Calculated properties

Task: estimate the SCAN result for alpha-Sr₂VO₄ (I4/mmm) (remark: the magnetic order is undecided).
Answer: total magnetic moment per atom 0.14 μB/atom

Task: estimate the r2SCAN+rVV10 result for monoclinic Y₂C₃Te (C2/m).
Answer: total magnetic moment per atom 0.00 μB/atom